Computed values

HSE03 gives a (101)-oriented surface of VO2(R) (film thickness 7.2 Å) a largest on-site spin moment of 1.269 μ_B.

HSE06 hybrid DFT predicts that the (110) surface of AgAuPdSn in F-43m (13.8 Å film) (remark: doubtful: it includes the strain energy of another functional's geometry) has a surface energy γ of 0.7 J m-2.

GFN1-xTB (tight binding) predicts that GeC3 in P-4m2 has a cell volume per atom of 9 Å3/atom.

HSE06+D3(BJ) predicts that VOBr2I in C2/m (remark: doubtful: it includes the strain energy of another functional's geometry) has a formation energy per atom of -1.2 eV/atom.

r2SCAN meta-GGA predicts that a substitutional platinum impurity at the rhodium site (site 4 of 4) in ScNb2Rh9 in P4/mmm (5.56% Pt substitution) has a near-Fermi-level density of states (DOS, window half-width ≈ 0.4 eV) of 0.724 states/eV per atom.

r2SCAN meta-GGA predicts that a (001)-oriented surface of TmAu2 in I4/mmm (film thickness 9.0 Å) has a magnetic moment of 0.5 Bohr magnetons per atom.

r2SCAN meta-GGA predicts that a neutral O interstitial in IrCoPbO6 in P312 (27-atom cell) has a near-Fermi-level density of states (DOS, window half-width ≈ 0.4 eV) of 0.405 states/eV per atom, a spin polarization ratio near the Fermi energy of -0.62 % and a largest on-site spin moment of 0.898 μ_B.

GGA-PBEsol gives a (110)-oriented surface of Ta2NbWC4 in P4mm (film thickness 4.4 Å) a near-Fermi-level density of states (DOS, window half-width ≈ 0.2 eV) of 0.413 states/eV per atom.

r2SCAN meta-GGA gives Dy2O2S in P-3m1 a magnetic moment of 2.0 Bohr magnetons per atom.

LAK predicts that Au substituting for Ru in WRu12 in Im-3 (1 in 24) has a near-Fermi-level density of states (DOS, window half-width ≈ 0.4 eV) of 1.033 states/eV per atom.

HSE06 hybrid DFT gives a (100)-oriented surface of ScIn2AlN4 in I-4 (film thickness 4.8 Å) a theoretical bandgap energy of 1.4 eV.

optB86b-vdW predicts that a 2D sheet of HfSn2S4Se2 in C2/m (2-layer) has a theoretical minimum vertical band gap of 0.726 eV.

BLYP gives a substitutional phosphorus impurity at the selenium site (next to 1 Ca and 3 Mo) in Chevrel phase CaMo6Se8 (1 out of 16) (remark: doubtful: it includes the strain energy of another functional's geometry) an energy of substitution of 1.0 eV.

BEEF-vdW predicts that a (110)-oriented surface of MgScRhZn in F-43m (film thickness 9.0 Å) has a WF of 3.7 eV.

PBEsol+D3(BJ) gives a neutral missing phosphorus atom in Ga4N2PAs in Pm (32 atoms per supercell, pure elements as reference) (remark: doubtful: it includes the strain energy of another functional's geometry) an E_f of 0.6 eV.

r2SCAN meta-GGA gives Mg2SiGeP2As2 in C2 (remark: doubtful: two programs disagree under PBEsol) an electron band mass of 0.62 m₀.